DFT results

Zn4SeTe3 [P4/mmm] by HISS => electronic density of states near the Fermi level (within about 0.2 eV) 0.245 states/eV per atom
Al3As2Sb [I-4m2], pressure: 6 GPa by DFT (r2SCAN) => length of lattice vector a 4.034 Å, unit cell dimension c 17.08 Å, ρ 4.213 g/cm³, mean nearest-neighbour distance 2.446 Å, minimum distance from As to its nearest neighbors 2.422 Å, maximum first-shell As–neighbour separation r_max 2.424 Å
Si7Sn [I-42m] by DFT (PBEsol) => V/N 21.5 A^3/atom
In2Ba2O5 [P21/c] by hybrid DFT (HSE06) => ρ 4.715 g/cm³, mean nearest-neighbour distance 2.141 Å, length of lattice vector a 9.348 Å, cell parameter along the b axis 7.226 Å, unit cell dimension c 6.345 Å, β (conventional cell) 106.2 °